DFT results

chalcopyrite AgInS2 [I-42d] by r²SCAN => maximum Pockels coefficient r_max 4.04 pm/V, maximum n³r 69.0 pm/V, maximum electro-optic figure of merit n³r/ε (ε along the field) 7.12 pm/V
tetragonal Zn4BeS5 [I-4m2, tetragonal], for T = 600 K by r²SCAN => median phonon MFP for thermal transport 96 nm, κ-weighted median phonon speed 3.0 km s⁻¹, median relaxation time τ of the heat carriers 26 ps
BaSrZn2O2Te2 [P3m1] by r²SCAN (remark: signs depend on the cell's orientation) => e15 -0.32 C/m², e22 -0.01 C/m², e31 -0.12 C/m², e33 -0.15 C/m²
orthorhombic ordered BaTe0.75Se0.25 [Cmmm, orthorhombic], holes by HSE06 + SOC => thermoelectric power at 900 K and a carrier density of 1e+18 cm⁻³ 651 μV K⁻¹, thermoelectric power at 900 K and a carrier density of 1e+19 cm⁻³ 453 μV K⁻¹, thermoelectric power at 900 K and a carrier density of 1e+20 cm⁻³ 262 μV K⁻¹, thermoelectric power at 900 K and a carrier density of 1e+21 cm⁻³ 110 μV K⁻¹
orthorhombic BaB2S6 [Cmce, orthorhombic] by r²SCAN => Ba rms displacement from equilibrium along a, ⟨u_a²⟩^(1/2), at 298 K 0.123 angstrom, square root of the b-axis mean-square displacement of Ba at 298 K 0.106 angstrom, square root of the c-axis mean-square displacement (MSD) of Ba at 298 K 0.210 angstrom, B rms displacement from equilibrium along a, ⟨u_a²⟩^(1/2), at 298 K 0.095 angstrom, square root of the b-axis mean-square displacement of B at 298 K 0.100 angstrom, square root of the c-axis mean-square displacement (MSD) of B at 298 K 0.131 angstrom
tetragonal La2IrPt3Al4 [P-4m2, tetragonal] by r²SCAN => temperature coefficient of resistivity at 300 K 0.36 % per K, electrical resistivity at 77 K 9.9 μΩ cm, 8 nm wire resistivity at 300 K along the best of three axes 55 μΩ cm, current-weighted electron mean free path at 300 K 3.2 nm, Drude scattering time τ at 300 K 6.1 fs, electron thermal conductivity k_e at 300 K (WF law) 14 W m-1 K-1
Y2MgPtO6 [P21/c] by r²SCAN (remark: without LO-TO splitting) => highest phonon wavenumber at q = 0 (without LO–TO splitting) 661 cm⁻¹
rhombohedral Y4AgBiS8 [R3m, rhombohedral], for T = 600 K by r²SCAN+rVV10 => force from third-order IFCs as % of that from second-order IFCs at classical thermal displacements 29, percentage contribution of four-phonon processes to the scattering of heat-carrying phonons 21, off-diagonal contribution to lattice thermal conductivity in percent 27